Q: What does DFT (PBEsol) give for N grain-boundary diffusion in the (11-22)[1-100] symmetric tilt GB of HCP Ru (remark: the same calculation in r2SCAN missed its lab check)?
A: The ΔE_seg (reference: most stable solute site in bulk Ru, negative = segregation favored) is -0.77 eV.

Task: estimate the DFT (r2SCAN) result for O diffusion along the coincidence interface of Ru(0001) with TiN(001) (matched at 16:11 surface cells, rotated by 4.3°, TiN strained by 3.1% and -0.2%) (remark: this method missed its lab check; an idealized interface).
Answer: ΔE_seg (reference: most stable solute site in bulk Ru, negative = segregation favored) -2.33 eV